{"compound": "TiVRhGa", "space_group": "F-43m", "system": "Ag substituting for Rh, 1 in 8", "method": "HISS", "calculated widest DOS gap near the Fermi level EF [eV]": 0.912, "calculated energy gap between occupied and unoccupied states [eV]": 0.912, "net spin magnetization integrated over the cell [μB]": 26, "maximum site-projected spin moment [μB]": 2.642}
{"compound": "ordered Sc0.375In0.375Al0.25N", "space_group": "P3m1", "system": "neutral oxygen interstitial, 32-site supercell", "method": "DFT (PBEsol)", "calculated widest DOS gap near the Fermi level EF [eV]": 1.457, "calculated energy gap between occupied and unoccupied states [eV]": 1.457}
{"compound": "BaAl", "space_group": "R-3m", "method": "PBEsol0", "remark": "doubtful", "calculated widest DOS gap near the Fermi level EF [eV]": 0.910, "calculated energy gap between occupied and unoccupied states [eV]": 0.910}
{"compound": "NaMnO4", "space_group": "P21/c", "method": "B3LYP", "calculated widest DOS gap near the Fermi level EF [eV]": 3.519, "calculated energy gap between occupied and unoccupied states [eV]": 3.519}